formula; symmetry; case; expt.; theory; result
Bi2SiO5; Cmc21; -; -; HSE06 with independent particles, at long wavelengths; "long-wavelength birefringence in the independent-particle approximation with HSE06 bands 0.064; HSE06 independent-particle refractive index in the long-wavelength limit 2.07"
ZnNi3B4O10; P1; -; -; r2SCAN+U; frequency of the lowest-lying optic mode at the zone centre 70 1/cm
ScHfSn; P63/mmc, hexagonal; -; -; r2SCAN, from the optical spectrum; intraband plasma frequency 3.88 eV
Y3SbO7; Cmcm; -; -; G0W0@r2SCAN (with r2SCAN's spin-orbit coupling added); "minimum vertical band gap from one-shot GW with spin-orbit coupling 5.77 eV; computed offset of the smallest direct gap above the band gap in G0W0 with SOC 0.26 eV"
LiYAg2Sb2; P-3m1; -; -; r²SCAN; bulk elastic modulus 66 GPa
α-manganese arsenide; P63/mmc, hexagonal; j: 1.2, double counting: fixed, bands: r2scan, kelvin: 600, wavelength: 5000; MnAs (P63/mmc): band gap 0 eV (metallic, no gap); r2SCAN+DMFT at 600 K with J = 1.2 eV, no U on the anions and a fixed double counting; "paramagnetic gap from the DMFT optics calculation 0.0 eV; DMFT reflectance at 5000 nm 82 %; α_DMFT(λ = 5000 nm) 25.5 per μm; ratio of DMFT to DFT optical spectral weight up to 0.5 eV 78 %; solar absorptance αs of the smooth metallic surface (DMFT) 41.3 %; DMFT luminous transmittance of a 10 nm thick metallic film 23 %"
CaAuIn2; Cmcm; (021) surface; -; r2SCAN+rVV10; γ_surf 1.0 J m-2
ScGaO3; C2/m; -; -; DD-RSH-CAM with spin-orbit coupling; computed minimum direct energy gap less the fundamental gap with the dielectric-dependent range-separated hybrid DD-RSH-CAM 0.00 eV